crystal	method	net Bader charge on the adsorbate [e]	work function change on adsorption (one adsorbate per 1.59 nm²) [eV]	highest harmonic wavenumber of the adsorbate [cm-1]
CH2C(O)CHCC(CC)CC adsorbate on Ru(10-11)	rev-vdW-DF2	-2.24	-0.31	3060